compound  symmetry  case  method  remark  result
a-InGaZnO (In:Ga:Zn = 3:1:2)  -  O atom (bonded to 2 In, 1 Ga and 1 Zn; 2.83 Å from the defect) at an O vacancy holding two H (charge 0; as two H on metals; the missing O was bonded to 4 In; nearest metals In at 2.1 Å, In at 2.2 Å, In at 2.5 Å, In at 2.5 Å and Ga at 3.6 Å)  r²SCAN  not checked against measurements; a learned potential made the glass; with the core hole its sign may differ  initial-state chemical shift of the O 1s binding energy from its mean in the defect-free film 0.68 eV; O 1s binding energy shift in the initial-state approximation, relative to the same atom without the defect 0.01 eV
amorphous ternary oxide containing indium and zinc in a mole ratio of 1 to 1  -  H atom (neighbours Zn at 1.68 Å (which has 3 O), Zn at 1.73 Å (3 O), In at 2.42 Å (5 O); nearest O at 2.99 and 3.04 Å) at an O vacancy holding one H (charge +1; as H on metal; the missing O was bonded to 1 In and 2 Zn; nearest metals Zn at 1.7 Å, Zn at 1.9 Å, In at 2.2 Å, Zn at 3.3 Å and Zn at 3.5 Å)  HSE06 on r²SCAN geometries  such values missed their lab check, which had only other elements; a learned potential made the glass  ²H NMR quadrupolar coupling parameter C_Q 0.059 MHz; EFG tensor asymmetry 0.55
bare W(110) surface  -  one impact of a neutral 25 eV Kr atom, normal incidence, aimed 0.1 Å from the topmost W atom, impact parameters 0.10 Å to top-layer W and 1.48 Å to W lying 2.1 Å below the top, slab temperature 0 K, depth measured from the topmost host atom (negative above it)  r²SCAN molecular dynamics  one trajectory, not a mean  nearest-neighbor distance d_NN of the projectile at 61.9 fs 2.78 Å; nearest-neighbor distance d_NN of the projectile at 79.8 fs 3.70 Å; nearest-neighbor distance d_NN of the projectile at 97.1 fs 4.17 Å; nearest-neighbor distance d_NN of the projectile at 114.2 fs 4.69 Å
Ga on As's site near the interface of Al2O3 on cation-terminated In0.5Ga0.5As(001)  -  8.0 Å into the In0.5Ga0.5As from interface 1, the upper cation-terminated (001) face of In0.5Ga0.5As against Al2O3, at a site bonded to 2 Ga + 2 In  HSE06  one site in one model; this method missed its lab check  isotropic hyperfine coupling constant A_iso of the 69Ga nucleus with the most spin density, charge state -1 -4.8 MHz
amorphous ternary oxide containing indium and zinc in a mole ratio of 1 to 5  -  Zn atom (bonded to 4 O; 3.89 Å from the defect) at an O vacancy holding one H (charge +1; as H on metal; the missing O was bonded to 4 Zn; nearest metals Zn at 1.9 Å, Zn at 2.0 Å, Zn at 2.2 Å, Zn at 2.3 Å and Zn at 2.7 Å)  LAK on r²SCAN geometries  such values missed their lab check; a learned potential made the glass  C_Q (e²qQ/h) of ⁶⁷Zn 35.9 MHz
Al(CH3)2Cl* + RuCl2(CO)3* → Al(CH3)2Cl2* + RuCl(CO)3* step on the (110) surface of RuAl with mixed Al/Ru termination  -  -  r²SCAN+rVV10//rev-vdW-DF2  this method puts whole depositions too far uphill; a bond is so stretched that an adsorbate may be little more than its pieces; the slab's lower magnetic state isn't used  reaction energy relative to isolated adsorbed species, without coadsorbate interactions -0.46 eV
AlAs (space group F-43m) doped with 3.4×10²⁰ cm⁻³ Te occupying 1.56% of the As sublattice  -  periodic neutral impurities, r2SCAN lattice of the undoped host, spin-orbit coupling neglected  LAK on r²SCAN geometries  not checked against measurements  scattering potential of the dopant for conduction electrons (product of cell volume and r.m.s. matrix element, wave vector change 1.11 Å⁻¹, 0.00 eV from the band edge) 84 eV Å³
rutile GeO2  -  defect pair of N incorporated on the O sublattice and an O monovacancy, charge +1, nearly C2v symmetry, local vibrational mode: the only one  HSE06 at r²SCAN's lattice  its lab check passed, but had no case like this  harmonic vibrational wavenumber 949 cm⁻¹
monolayer HfS2 supported by a polar CuBiP2S6 monolayer  -  (√3×√3)R30° on (1×1), polar layer strained to fit, with HfS2 on its Cu-free face and its dipole pointing away from that face  r²SCAN+rVV10  not checked against measurements  calculated band-gap energy 1.29 eV
monoclinic ZrO2  P21/c  interstitial C, net spin 1 μB at charge +3 and 0 μB at charge +2, in a metastable form at charge +2  HISS  one charge is never the lowest (negative U); such values missed their lab check  Franck–Condon shift d_FC in charge state +3, from the geometry of charge state +2 1.99 eV; dimensionless Huang–Rhys coupling constant S for the defect relaxing in charge state +3 from its charge +2 geometry 42; 1D effective phonon energy ħΩ, charge +3, +3/+2 CCD 44 meV; Franck–Condon shift d_FC in charge state +2, from the geometry of charge state +3 1.90 eV; dimensionless Huang–Rhys coupling constant S for the defect relaxing in charge state +2 from its charge +3 geometry 36; 1D effective phonon energy ħΩ, charge +2, +3/+2 CCD 49 meV
amorphous InGaZnO4 (cooled at 3 K/ps)  -  Ga atom (bonded to 5 O; to 4 O without the defect; 2.50 Å from the defect) at an O vacancy (charge +2; the missing O was bonded to 2 In and 1 Ga; nearest metals In at 2.0 Å, Ga at 2.1 Å, Ga at 2.5 Å, In at 2.7 Å and Ga at 3.3 Å)  r²SCAN  such values missed their lab check; a learned potential made the glass; the sign means little, as η is near 1  ⁷¹Ga NMR quadrupolar coupling parameter C_Q 17.4 MHz; EFG tensor asymmetry 0.92
CoCp2 adsorbed on bare Al(111)  -  coverage 0.91 per nm², intact  r²SCAN+rVV10  some Bader basins are ill defined  net QTAIM charge of the adsorbate 0.15 e
Si(100)-(2×1):I with one I per dimer atom  -  etch step F2(g) → F (on a further I) + F (on a further I), with none of the surface's bonds parted, and I-I formed (the first reaction of F2 near the Si-Si dimer bond of (*Si)2(*SiI)SiI), 1.18 nm² surface cell  r²SCAN+rVV10  includes the strain of a crowded layer; its k-points omit Γ, so the gap may be too wide  calculated HOMO–LUMO gap of the thin slab before the step, including surface states 1.40 eV; calculated HOMO–LUMO gap of the thin slab with the reaction products adsorbed, including surface states 1.03 eV
gas-phase protolysis Rh(acac)(cod) + HN(CH3)2 → Rh(N(CH3)2)(cod) + Hacac  -  Hacac: acetylacetone (enol), acac: acetylacetonate, cod: 1,5-cyclooctadiene  ωB97X-D3(BJ)  -  distance between the Rh and O atoms of the reacting bond in the first reactant 2.05 Å; MBO of the reacting Rh–O bond in reactant 1 0.70; Hirshfeld charge of Rh in the first reactant 0.34 e; reacting H-N bond distance in reactant 2 1.01 Å; Mayer bond index for the H-N bond that reacts in the second reactant 0.98
Fe_3 cluster on the clean W-terminated WC(0001) surface  -  lowest-energy flat-lying configuration  r²SCAN+rVV10  -  minimum intra-cluster Fe-Fe bond length 2.66 Å; shortest interatomic distance to W in the surface 2.46 Å; total Bader charge of the cluster -0.19 e; net spin magnetisation of the cluster by Hirshfeld partitioning 9.0 Bohr magnetons; metal–support adhesion energy of the whole cluster, with the free cluster held in its adsorbed shape (positive if bound) 9.81 eV
amorphous Ga2O3  -  Ga atom (bonded to 5 O; 3.78 Å from the defect) at an O vacancy (charge 0; the missing O was bonded to 3 Ga; nearest metals Ga at 1.5 Å, Ga at 1.6 Å, Ga at 2.1 Å, Ga at 3.2 Å and Ga at 3.4 Å)  HSE06 on r²SCAN geometries  such values missed their lab check; a learned potential made the glass; the sign means little, as η is near 1  ⁷¹Ga NMR quadrupolar coupling parameter C_Q -10.0 MHz
SH + H on Ge(100)-(2×1), one each per dimer, SH same-side along the row  -  recoil ejection of H from the surface, H atom 0.89 Å below the topmost atom, with 1 H-Ge bond to the surface, recoil along the outward surface normal, 1.28 nm² cell, 0 K  PBEsol on r²SCAN geometries  the same calculation in r2SCAN missed its lab check on differences between elements' cohesive energies  unrelaxed removal energy of neutral H (all atoms fixed) 3.15 eV
amorphous In-Ga oxide (In:Ga = 1:2)  -  Ga atom (neighbours O at 1.87, 1.88, 1.92, 1.97 and 2.06 Å; nearest metal Ga at 2.87 Å; 2.35 Å from the defect) at interstitial H (charge +1; as a hydroxyl; nearest metals Ga at 2.3 Å, Ga at 2.4 Å, In at 2.8 Å, Ga at 3.0 Å and Ga at 3.0 Å)  r²SCAN ΔSCF  not checked against measurements; a learned potential made the glass; without the cell's charged background, about 0.2 eV higher per unit of positive charge  XPS chemical shift ΔE_b of the Ga 2p level relative to its mean in the defect-free film 0.30 eV
a-InGaZnO (In:Ga:Zn = 2:1:1)  -  In atom (bonded to 6 O; 3.81 Å from the defect) at an O vacancy holding two H (charge 0; as two H on metals; the missing O was bonded to 1 In, 2 Ga and 1 Zn; nearest metals Ga at 1.7 Å, Zn at 1.8 Å, In at 2.2 Å, Ga at 3.1 Å and In at 3.7 Å)  HSE06 on r²SCAN geometries  such values missed their lab check, which had only other elements; a learned potential made the glass  indium-115 quadrupolar coupling C_Q -155 MHz
GaN(10-10), with one NH2 on each top Ga and one H on each top N, after replacing 4.1 NH2 per nm² by F  -  removal of one surface atom as GaF3(g), 0.99 nm² cell  r²SCAN+rVV10  not checked against measurements; an upper bound  E_removal (easiest site found, any ligands from the surface) 7.54 eV
Mo2C  Pbcn, no. 60  Ta interstitial defect  RPBE on r²SCAN geometries  not checked against measurements; it pushes an atom of Mo off its site  heat of solution of Ta from bulk tantalum 4.98 eV
CH3Br on Si-terminated Mo5Si3(110)  -  -  detailed balance with unit sticking on r²SCAN+rVV10//rev-vdW-DF2  the same calculation in rev-vdW-DF2 missed its lab check on binding energies  log10 k_des (s⁻¹) at 200 °C 8.6; log10 k_des (s⁻¹) at 300 °C 9.7; log10 k_des (s⁻¹) at 400 °C 10.4
a Si dangling bond (backed by three N) with added H near the interface of Si3N4 on GaN(1-100)  -  4.5 Å into the amorphous Si3N4 from interface 1  TASK  one site in one model; shallow levels aren't counted; a lower structure may be missing  lowest-energy charge state with the Fermi level at the GaN valence band edge 2 e; most stable defect charge when the Fermi energy is at the bottom of the GaN conduction band 0.00 e
Ga DB backed by three N atoms near the Al0.25Ga0.75N(0001)/Al2O3 interface  -  0.9 Å into the Al0.25Ga0.75N from interface 1, the Ga face, (0001), of Al0.25Ga0.75N against Al2O3, total charge 0, reaction: among the atoms of Ga-F + H2O, a step that breaks Ga-F, O-Al, Al-F and O-H and forms O-H, Al-O and Al-F  r²SCAN  one path at one site in one model; a more direct path may be much lower; not checked against measurements  back-reaction barrier, E_b,rev 1.04 eV